Within HISS, a near-interface Ga vacancy, Al$_{2}$O$_{3}$ on As-terminated (001) In$_{0.5}$Ga$_{0.5}$As (5.4 Å toward the In$_{0.5}$Ga$_{0.5}$As interior from interface 2, at the lower, As-terminated (001) face of In$_{0.5}$Ga$_{0.5}$As against Al$_{2}$O$_{3}$, 4 As neighbour shell) (remark: one site in one model; one charge is only metastable; the defect moves or rebonds away from this site; includes a wider rearrangement of the stack; the same calculation in HSE06 missed its lab check) is found to have a -1/-2 trap level above the In$_{0.5}$Ga$_{0.5}$As valence band edge of 1.08 eV and a -1/-3 trap level above the In$_{0.5}$Ga$_{0.5}$As valence band edge of 0.96 eV.